Calculated properties

reaction Ru(Me-amd)2(CO)2* → Ru(Me-amd)2(CO)* + CO* on Ru(10-15), Me-amd: N,N'-dimethylacetamidinate | rev-vdW-DF2 (remark: DFT didn't follow the whole path) | breaking Ru-C bond distance at the TS: 3.23 Å | magnitude of the imaginary frequency at the transition state in the rigid-slab approximation: 101 1/cm | q_Bader(ads) at the TS: -1.13 e | ΔZPE‡ (forward): -0.02 eV